Computed values

With a mean-field microkinetic model on r²SCAN+rVV10//rev-vdW-DF2 (worse than guessing on published processes), we obtain for thermal ALD of Ru on Ru(0001) using RuOF4 and HCOOH (doses: 10 Pa for 2 s then 100 Pa for 10 s, with 5 s purges) (remark: this model missed its lab check; no growth of Ru; that may be false, as this functional puts deposition too far uphill; the outcome rests on a by-product's vapour pressure, which is very unsure) a net Ru growth per cycle (200 °C) of 0.00 atoms/nm².